MnGe₅₃ in F4̄3m, cubic, element: Mn by a learned potential, harmonic, on a structure that the potential relaxed and DFT didn't -> wavenumber of the lowest-lying q = 0 optical phonon computed with an ML potential (negative for an unstable mode) 55 1/cm, ML-potential frequency of the top Gamma-point phonon excluding the LO shift 299 1/cm, lowest cell-doubling zone-boundary phonon frequency (MLIP, imaginary modes shown as negative) 36 1/cm, MLIP minimum phonon frequency ω_min (negative if imaginary, otherwise 0) 0 1/cm, phonon ω_max (MLIP) 299 1/cm, average vibrational frequency calculated with a machine-learned force field 193 1/cm